Simulation summary

MACE-MPA-0 (machine-learned potential) predicts that La substituting for Y (site 1 of 3) in Y3Sc2In2N7 in R3m (1 in 9) has a substitution energy of 1.13 eV.

MACE-MPA-0 (machine-learned potential) predicts that Mg substituting for In (site 2 of 2) in CoIn in P6/mmm (1 in 18) has a substitution energy of 0.13 eV.

r2SCAN meta-GGA gives Sr substituting for Y in Y2WO6 in P42/mnm (1 in 8) a substitution energy of 4.58 eV.

SCAN+rVV10 predicts that Sn substituting for Al (next to 3 Mg and 6 Y) in MgYAl in P31m (1 in 9) (remark: doubtful: it includes the strain energy of another functional's geometry) has a substitution energy of -1.03 eV.

MACE-MPA-0+D3(BJ) (machine-learned potential) gives the Rb_Ba defect in rhombohedral BaTiO₃ in R3m (1 out of 9) a substitution energy of 3.97 eV.

optB88-vdW predicts that Pb substituting for Sn in CuSn2 in Fm-3m (1 in 16) (remark: doubtful: it includes the strain energy of another functional's geometry) has a substitution energy of 0.06 eV.

r2SCAN meta-GGA gives the In_Hg defect (site 3 of 5) in Hg5 Te6 Zn1 in P3m1 (1 out of 15) (remark: doubtful) a substitution energy of -0.14 eV.

DFT-LDA gives the O_N defect (site 2 of 8) in ordered In₀.₁₂₅Al₀.₈₇₅N in Pm (1 out of 16) (remark: doubtful: it includes the strain energy of another functional's geometry) a substitution energy of -0.11 eV.

rev-vdW-DF2 predicts that Pb substituting for Sc in Sc2C in P-3m1 (1 in 18) (remark: doubtful: it includes the strain energy of another functional's geometry) has a substitution energy of 1.76 eV.

r2SCAN+rVV10 gives Sb substituting for Ni in V3Ni in Pm-3n (1 in 8) a substitution energy of 0.39 eV.

GGA-PBEsol gives the Se_O defect (next to 4 Y) in Mo1 O12 Y6 in R3̄ (1 out of 36) (remark: doubtful: the cell isn't fully relaxed) a substitution energy of 5.83 eV.

GGA-PBEsol predicts that the S_Cl defect in Br2 Cl1 Cs4 H1 in P2/m (1 out of 4) has a substitution energy of 3.29 eV.